First-principles data

hydroxylated α-cristobalite SiO2(101) (single silanols, 4.9 OH/nm²), reacted SiF2 (turned into F2HOSi (with OH from the slab, on Si)), areal coverage of 0.61 per square nanometer / r2SCAN on r2SCAN+rVV10 geometries (remark: other products may be lower) / shift of the vacuum level by the adsorbate (relative to the adsorbate-free surface): 0.13 eV
InGaZnO4 in a low-density amorphous state at 5.24 g/cm³, O atom (neighbours Ga at 1.89 Å (which has 4 O), Ga at 2.00 Å (3 O), In at 2.16 Å (5 O); 2.86 Å from the defect) at an O vacancy (charge 0; the missing O was bonded to 1 Ga and 2 Zn; nearest metals Ga at 1.4 Å, Zn at 1.6 Å, Zn at 2.4 Å, Zn at 3.2 Å and In at 3.5 Å), spectral broadening 1 eV, measured ZnO peak used as the energy calibration standard / r2SCAN with half a core hole (remark: such values missed their lab check; a learned potential made the glass) / onset of the O K-edge absorption (where the cross-section reaches 0.25 Mb): 531.70 eV / centroid of the O K-edge absorption (over 528 to 548 eV): 538.40 eV / peak energy of the O K-edge absorption (1st of 3 peaks): 534.0 eV / peak energy of the O K-edge absorption (2nd of 3 peaks): 536.2 eV / peak energy of the O K-edge absorption (3rd of 3 peaks): 538.7 eV